DFT-r2SCAN predicts that Hf₂BiSb₅ (Cm) has a density of states within about 0.4 eV of the Fermi level of 0.398 states/eV per atom, a shear modulus (Hill average) of 43.38 GPa, a Young's modulus (Hill average) of 109.1 GPa, an energy of mixing from HfBi3 and HfSb3 in the Cmcm structure of 5.932 meV/atom, a Poisson's ratio (Hill average) of 0.258 and a longitudinal speed of sound in a polycrystal of 3.724 km/s.

DFT (LDA) predicts that a neutral Cr-on-Nb antisite in NbCr (Pm-3m) (32-atom cell) has a density of states within about 0.4 eV of the Fermi level of 0.994 states/eV per atom.

DFT-r2SCAN gives a neutral missing Hf atom (v(Hf)) (site 2 of 3) in Hf₅NbRu₆ (Immm) (24 atoms per supercell) a density of states within about 0.4 eV of the Fermi level of 0.265 states/eV per atom.

DFT-PBEsol gives substitutional S on the N site (S(N)) (next to 6 Nb) in HfTa₂Nb₃N₆ (P6̄m2) (substituted fraction x = 1/24) a density of states within about 0.4 eV of the Fermi level of 0.243 states/eV per atom.

DFT-r2SCAN gives V₆MnCo (P4/mmm) a density of states within about 0.4 eV of the Fermi level of 0.830 states/eV per atom.

DFT-r2SCAN gives ZrFeRhGa (F-43m) a density of states within about 0.4 eV of the Fermi level of 0.247 states/eV per atom.

HSE03+SOC gives Nb₂AlC MAX phase (P6₃/mmc) a density of states within about 0.4 eV of the Fermi level of 0.309 states/eV per atom.

DFT-PBEsol gives La substituting for Ca in CaY2ZrAs4 (P2/m) (1 in 4) a density of states within about 0.4 eV of the Fermi level of 0.180 states/eV per atom.

DFT-PBEsol gives a neutral C interstitial in Y8PSe4S3 (R-3m) (32-atom cell) a density of states within about 0.4 eV of the Fermi level of 0.367 states/eV per atom.

DFT-HSE06 gives VCoGe (Pnma) a density of states within about 0.4 eV of the Fermi level of 0.298 states/eV per atom.

vdW-DF3-opt1 gives a neutral missing Ca atom (v(Ca)) in CaGeN (P4/nmm) (24 atoms per supercell) a density of states within about 0.4 eV of the Fermi level of 0.183 states/eV per atom.

rVV10 predicts that NbW₃S₇Se (Cm) has a density of states within about 0.4 eV of the Fermi level of 0.308 states/eV per atom.

MS-B86bl predicts that Mg₂Ir₅B₂As (P4/mbm) has a density of states within about 0.4 eV of the Fermi level of 0.253 states/eV per atom.

N12 gives substitutional Zn on the Co site (Zn(Co)) in Ir₂CoNi (I4/mmm) (with 20% zinc) a density of states within about 0.4 eV of the Fermi level of 1.489 states/eV per atom and a largest spin moment on one atom of 0.001 μB.

r2SCAN+rVV10 gives a neutral S-on-Se antisite (site 1 of 5) in Ta2Mo2S3Se5 (P3m1) (48-atom cell) a density of states within about 0.4 eV of the Fermi level of 0.352 states/eV per atom.

DFT-PBEsol gives CoPt₂Si₃ (P2₁/m) a density of states within about 0.4 eV of the Fermi level of 0.274 states/eV per atom.

DFT-HSE06 gives Fe₄Ir₄Mn₄AlGa₃ (P4̄3m) a density of states within about 0.4 eV of the Fermi level of 0.374 states/eV per atom, a spin polarisation near the Fermi level of -14.24 % and a largest spin moment on one atom of 4.151 μB.

DFT (LDA) gives substitutional In on the Ag site (In(Ag)) in Zr₂Ag (I4/mmm) (with 11.1% indium) a density of states within about 0.4 eV of the Fermi level of 0.851 states/eV per atom.

DFT-r2SCAN gives substitutional Pb on the W site (Pb(W)) in WGe₂ (I4/mmm) (with 20% lead) a density of states within about 0.4 eV of the Fermi level of 0.354 states/eV per atom.

r2SCAN+SOC predicts that a neutral Pd-on-As antisite in BaLaPd2As2 (P-3m1) (24-atom cell) has a density of states within about 0.4 eV of the Fermi level of 0.386 states/eV per atom.

r2SCAN+SOC gives substitutional Nb on the Mo site (Nb(Mo)) (14-fold site) in Mo₃Cr (P4/mmm) (substituted fraction x = 1/24) a density of states within about 0.4 eV of the Fermi level of 0.619 states/eV per atom.

OFR2 gives substitutional Re on the Ti site (Re(Ti)) in rock-salt TiN (Fm3̄m) (substituted fraction x = 1/16) a density of states within about 0.4 eV of the Fermi level of 0.441 states/eV per atom.

r2SCAN+rVV10 predicts that substitutional C on the N site (C(N)) (site 3 of 4) in Hf₆ZrN₇ (C2/m) (substituted fraction x = 1/21) has a density of states within about 0.4 eV of the Fermi level of 0.289 states/eV per atom.

TM predicts that Hf₄Zr₂CN₅ (C2/m) has a density of states within about 0.4 eV of the Fermi level of 0.289 states/eV per atom.